Calculated properties

Within MACE-MPA-0 (machine-learned potential), NaLiNb2N4 in P2/m is found to have an energy relative to the composition-weighted average of NaNbN2 and LiNbN2 in their R-3m forms of 21.82 meV per atom.